Computed values

Compound, Space group, System, Theory, Remark, Energy relative to the rutile phase [meV atom⁻¹]
fluorite-type ruthenium oxide, -, -, LDA, doubtful: it includes the strain energy of another functional's geometry, 151.7
magnesium difluoride (MgF2), "Imma, no. 74", initial space group C2/m, PBE, -, 94.20
fluorite titania, -, -, PET-OMAD-S (machine-learned potential), -, 233.4
rutile germanium oxide, "P4_2/mnm, no. 136", Pnnm starting model, PBE+D3(BJ), -, 0.000
SnO2, P3221, -, MACE-MPA-0 (machine-learned potential), -, 341.0
hafnium dioxide (HfO2), "I4_1/amd, no. 141", -, SCAN, doubtful: it includes the strain energy of another functional's geometry, 347.4
niobium(IV) oxide (NbO2), "I4_1/amd, no. 141", -, r2SCAN, doubtful: it includes the strain energy of another functional's geometry, 33.05
cotunnite-type magnesium dihydride, -, -, vdW-DF, -, 130.2